Calculated properties

Ga₃AlAs₂PSb (Pm) was studied in DFT-PBE, where its formation energy equals -0.31 eV/atom.
Within DFT-PBE, sulvanite-type Cu₃NbS₄ (P4̄3m) is found to have a formation energy of -0.62 eV/atom.
Within DFT-PBEsol, NaLi₂N₃C₃O₃ (Cm) (remark: doubtful: it includes the strain energy of another functional's geometry) is found to have a formation energy of -0.98 eV/atom.
GeHfN₂O (Cm) was studied in MACE-MPA-0+D3(BJ) (machine-learned potential), where its formation energy equals -1.40 eV/atom.